DFT results

- MgP2O6 (space group #162), same cell size and shape as MgAs2O6: r²SCAN K_0 94 GPa
- CaBa3O4 (space group #65): MACE-MPA-0 (machine-learned potential) K_0 70 GPa
- K5PtAuO2 (space group P4/mmm): r²SCAN K_0 26 GPa
- ErIrSi3 (space group I4mm): PET-OMat-S (machine-learned potential) K_0 130 GPa